Simulation summary

[r2SCAN+rVV10 shifted to the HSE06 gap] C₈H₂O₃Br₂ [P1̄]: refractive index at 589 nm (at 24° from b) = 1.56, refractive index at 589 nm (at 43° from a) = 2.11, refractive index at 589 nm (at 54° from c) = 2.23
[r2SCAN+U+rVV10 shifted to the HSE06 gap] VPaCl₆ [C2/m]: refractive index at 589 nm (along b) = 1.79, refractive index at 589 nm (at 34° from c) = 1.87, refractive index at 589 nm (at 51° from a) = 1.90